Computed values

Task: estimate the vdW-DF3-opt2 result for PbPtZr in F-43m.
Answer: elastic constant C44 59.93 GPa, Poisson's ratio (Hill average) 0.315, longitudinal speed of sound in a polycrystal 4.080 km/s, transverse speed of sound in a polycrystal 2.118 km/s and elastic Debye temperature 250.3 K

Q: What does HSE06 give for Rh2Mo2WNb in Imm2?
A: The volume is 15.5 Å³/atom.